At the r²SCAN with HSE06 band edges level, S on N's site in Ca4SiN4 [P21/c] (site 4e at 0.4 0.53 0.6, in the growth that favours it most) (remark: further charges may be stable) shows a formation energy with Fermi level at valence band top (charge +1) of -0.20 eV.

According to r²SCAN with HSE06 band edges, a native vanadium interstitial in LaV2O6(IO3) [No. 57] (in equilibrium with the host's decomposition products) (remark: further charges may be stable) has a formation energy with Fermi level at valence band top (charge +5) of -4.51 eV, a formation energy with Fermi level at valence band top (charge +4) of -3.17 eV, a formation energy with Fermi level at valence band top (charge +3) of -0.98 eV and a formation energy with Fermi level at valence band top (charge +2) of 0.85 eV.

At the r²SCAN with HSE06 band edges level, a Si-for-Al substitution in rhombohedral perovskite BiAlO3 (optimal growth conditions for forming the defect) (remark: further charges may be stable) shows a formation energy with Fermi level at valence band top (charge +1) of -0.74 eV.

At the r²SCAN with HSE06 band edges level, interstitial O in RbZn(HSeO3)2Cl [P2/c] (in the growth that favours it most) shows a formation energy with Fermi level at valence band top (charge +2) of 0.43 eV.

According to r²SCAN with HSE06 band edges, a native Ba interstitial in BaSr2O3 [No. 71] (optimal growth conditions for forming the defect) has a formation energy with Fermi level at valence band top (charge +2) of -0.79 eV.

According to r²SCAN+rVV10 with HSE06 band edges, a F-for-O substitution in TeSe3O [No. 1] (under growth conditions most conducive to the defect, on the 1a site at (0.77, 0.61, 0.89)) (remark: further charges may be stable) has a formation energy with Fermi level at valence band top (charge +1) of -0.64 eV.

At the r²SCAN with HSE06 band edges level, Sr on the W site in scheelite SrWO4 [No. 88] (optimal growth conditions for forming the defect) shows a formation energy with Fermi level at valence band top (charge 0) of 5.46 eV and a formation energy with Fermi level at valence band top (charge -1) of 7.58 eV.

According to r²SCAN with HSE06 band edges, Sn on Sb's site in Na2Sb4O7 [C2/c] (site 8f at 0.14 0.25 0.68, in the growth that favours it most) has a formation energy with Fermi level at valence band top (charge +1) of 0.48 eV.